{"compound": "monoclinic MgSnAt4", "space_group": "C2/m", "method": "vdW-DF-cx", "remark": "doubtful: it includes the strain energy of another functional's geometry", "ΔEf [eV atom⁻¹]": -0.79}
{"compound": "orthorhombic Zn3TeS2", "space_group": "Cmc21", "method": "GGA-PBEsol", "ΔEf [eV atom⁻¹]": -0.65}
{"compound": "monoclinic Ag2Al2S3Te", "space_group": "C2", "method": "PET-OMAD-S (machine-learned potential)", "ΔEf [eV atom⁻¹]": -0.62}
{"compound": "monoclinic Ga6Te5Se", "space_group": "Cm", "method": "MACE-MPA-0+D3(BJ) (machine-learned potential)", "ΔEf [eV atom⁻¹]": -0.36}
{"compound": "Ag2TcBr6", "space_group": "R-3", "system": "sheet, 1 layer", "method": "HSE", "remark": "doubtful: it includes the strain energy of another functional's geometry", "ΔEf [eV atom⁻¹]": -0.40}
{"compound": "hexagonal TiTaAl", "space_group": "P63/mmc", "method": "DFT-LDA", "remark": "doubtful: it includes the strain energy of another functional's geometry", "ΔEf [eV atom⁻¹]": -0.30}
{"compound": "Zr6AuAg", "space_group": "I4/mmm", "method": "GAM", "remark": "doubtful: it includes the strain energy of another functional's geometry", "ΔEf [eV atom⁻¹]": -0.07}
{"compound": "cubic Ra2CaSeO6", "space_group": "Fm-3m", "method": "MS0", "remark": "doubtful: it includes the strain energy of another functional's geometry", "ΔEf [eV atom⁻¹]": -2.28}
{"compound": "tetragonal Hf2VGe2", "space_group": "P4/mbm", "method": "mBEEF", "ΔEf [eV atom⁻¹]": -0.64}
{"compound": "orthorhombic Ti2NbCo8Al", "space_group": "Fmmm", "method": "SevenNet-0 (machine-learned potential)", "ΔEf [eV atom⁻¹]": -0.32}
{"compound": "monoclinic Mo2SeTe3", "space_group": "Cm", "system": "two-dimensional structure, 1 layer", "method": "DFT-LDA", "remark": "doubtful: it includes the strain energy of another functional's geometry", "ΔEf [eV atom⁻¹]": -0.34}
{"compound": "orthorhombic BaAsF", "space_group": "Cmcm", "method": "SevenNet-l3i5 (machine-learned potential)", "ΔEf [eV atom⁻¹]": -2.31}
{"compound": "GaAl4N2As3", "space_group": "R3m", "method": "r2SCAN+rVV10+SOC", "remark": "doubtful: it includes the strain energy of another functional's geometry", "ΔEf [eV atom⁻¹]": -0.48}
{"compound": "rhombohedral Ta3CSe3", "space_group": "R-3", "method": "r2SCAN+D3(BJ)", "ΔEf [eV atom⁻¹]": -0.81}
{"compound": "monoclinic Pd2Au2Ag3", "space_group": "C2/m", "method": "DFT-LDA", "remark": "doubtful: it includes the strain energy of another functional's geometry", "ΔEf [eV atom⁻¹]": -0.06}
{"compound": "monoclinic SnGe2Si2", "space_group": "C2/m", "method": "MACE-MPA-0 (machine-learned potential)", "ΔEf [eV atom⁻¹]": 0.07}